When the (100) surface of HfTaC2 in P4/nmm (9.6 Å film) is calculated with optB88-vdW, the work function is 4.01 eV.
When a (110) slab of zirconium platinum silicide (Zr2Pt3Si4) in Cmce (7.6 Å film) is calculated with r²SCAN+SOC, the work function is 4.53 eV.
When the (110) surface of La5YAg4 in P4/mmm (10.6 Å film) is calculated with DFT-PBEsol, the work function is 2.86 eV.
We ran DFT-r2SCAN on the (100) surface of ZrCoSi in P4/nmm (9.3 Å film) and found that its work function is 3.88 eV.